| crystal | system | method | remark | Bader charge of the attacked S [e] | Bader charge of the leaving S [e] | Bader charge of the molecule's O [e] | Bader charge of the transferred H [e] |
|---|---|---|---|---|---|---|---|
| a-GeS₂ | reaction S-S + H2O → S-OH + H-S of one molecule with one S-S bond, at one 2.06 Å bond picked for a low transition state, with the attacked S bonded to 1 S and 1 Ge, and the leaving S to 1 S and 1 Ge at an angle of 106° to the bond, in the product | r2SCAN+rVV10 | a learned potential made the glass | 0.24 | -0.29 | -1.17 | 0.00 |